Calculated properties

Crystal	System	Functional	Remark	Segregation energy to the 4th atomic layer from the 6th (negative = energetically favored) [eV]
GaAs(111)B-2×2 free of foreign adsorbates	neutral Ge atom on Ga's site, 1.66 nm² cell	rev-vdW-DF2//r2SCAN+rVV10	r2SCAN+rVV10 missed its lab check; a structure isn't fully relaxed; includes a rearrangement of the surface	-0.12